First-principles data

Formula; Functional; Remark; Result
AgLaOS(102) (P4/nmm) on an Ag2O(110) (Pn-3m) substrate; r2SCAN+rVV10; -; "work per unit area to separate the interface into two free surfaces 1.53 J/m^2; shortest film–substrate distance 2.41 Å; interfacial dipole energy -0.51 eV"
Fm-3m Li2Te(111) on P-1 Bi4O7(010); r2SCAN+rVV10; -; "work per unit area to separate the interface into two free surfaces 0.89 J/m^2; shortest film–substrate distance 1.89 Å; interfacial dipole energy 0.85 eV"
SrO-terminated SrTiO3(001)/CuAu(101) interface; r2SCAN+rVV10; this method failed a lab check: a work of adhesion's change between two substrates; "reversible work per unit area to separate the interface into two free surfaces 0.86 J/m^2; min(W_sep, 2γ_metal) 0.86 J/m^2; equilibrium wetting angle θeq 113 degrees"
BaPd(010) (Cmcm) on a CoPt(101) (P4/mmm) substrate; r2SCAN+rVV10; -; "work per unit area to separate the interface into two free surfaces 1.79 J/m^2; shortest film–substrate distance 2.78 Å; contact potential difference Φ(BaPd) − Φ(CoPt) -2.95 eV"
Pm-3m YMg(100) on R-3m LaCuO2(01-12); r2SCAN+rVV10; this method failed a lab check: work of separation; work per unit area to separate the interface into two free surfaces 1.50 J/m^2
LaPd3(110) (Pm-3m) on a Nb5Se4(100) (I4/m) substrate; r2SCAN+rVV10; -; "work per unit area to separate the interface into two free surfaces 1.33 J/m^2; shortest film–substrate distance 2.46 Å; contact potential difference Φ(LaPd3) − Φ(Nb5Se4) 0.12 eV"
TaP(101) (I4_1md) on an Y3Al5O12(110) (Ia-3d) substrate; r2SCAN+rVV10; this method failed a lab check: work of separation; work per unit area to separate the interface into two free surfaces 1.87 J/m^2
Sb(0001) on MgWO4(010) (wolframite structure); r2SCAN+rVV10; this method failed a lab check: a work of adhesion's change between two substrates; "reversible work per unit area to separate the interface into two free surfaces 0.31 J/m^2; min(W_sep, 2γ_metal) 0.31 J/m^2"
Y3Ge5(010) (Fdd2) on a NiSi(001) (Pnma) substrate; r2SCAN+rVV10; -; "work per unit area to separate the interface into two free surfaces 2.36 J/m^2; shortest film–substrate distance 2.37 Å; contact potential difference Φ(Y3Ge5) − Φ(NiSi) -0.94 eV"
SrZrO3(001) (Pnma) on an YScO3(001) (Pnma) substrate; r2SCAN+rVV10; -; "work per unit area to separate the interface into two free surfaces 3.13 J/m^2; shortest film–substrate distance 2.07 Å; interfacial dipole energy 0.10 eV"
Cmcm Ta3N5(110) on Pmc21 InGaN2(010) [wurtzite (10-10)]; r2SCAN+rVV10; -; "work per unit area to separate the interface into two free surfaces 2.52 J/m^2; shortest film–substrate distance 2.12 Å; interfacial dipole energy 0.76 eV"
TaN-terminated ε-TaN-type TaN(11−21)/Sb(0001) interface; r2SCAN+rVV10; -; "reversible work per unit area to separate the interface into two free surfaces 1.38 J/m^2; min(W_sep, 2γ_metal) 0.60 J/m^2; equilibrium wetting angle θeq 0 degrees; film–substrate separation 2.39 Å"